{"formula": "Ga₂Te₅", "sg": "No. 87", "xc": "RPBE", "V/N [A^3/atom]": 37.9}
{"formula": "ordered W₀.₅Mo₀.₅O₃", "case": "atomically thin sheet, under an in-plane biaxial strain of -0.8%", "xc": "PBE", "elastic strain energy [meV atom⁻¹]": 1.811, "mean normal membrane stress (tension positive) [N/m]": -1.663}
{"formula": "ordered In₀.₅Ga₀.₅S", "sg": "No. 160", "case": "lattice fixed to that of InGaSe₂", "xc": "SevenNet-l3i5+D3(BJ) (machine-learned potential)", "lowest zone-center optical phonon frequency (negative if imaginary) [cm⁻¹]": 45.22}
{"formula": "GeSi3O8", "sg": "P321", "case": "P321 order with 50% unlike pairs", "xc": "SevenNet-l3i5 (machine-learned potential)", "energy relative to the P3 ordering [meV atom⁻¹]": 0.002}
{"formula": "KP₂", "sg": "No. 227", "xc": "TPSS", "remark": "doubtful", "electronic DOS in a window of about ±0.2 eV centered on the Fermi energy [states/eV per atom]": 0.802}
{"formula": "TaTiRu₂", "sg": "No. 123", "case": "-1.5% (100) biaxial strain", "xc": "PBE", "electronic DOS in a window of about ±0.2 eV centered on the Fermi energy [states/eV per atom]": 0.756}
{"formula": "HfSi₂N₄", "sg": "No. 160", "xc": "GFN1-xTB (tight binding)", "average electron effective mass [mₑ]": 2.78}
{"formula": "ordered Ga₀.₅Al₀.₅P₀.₅Sb₀.₅", "sg": "No. 25", "xc": "LDA (VWN)", "remark": "doubtful: the gap is so narrow that the bands may be crossed or inverted", "computed electronic band gap [eV]": 0.12}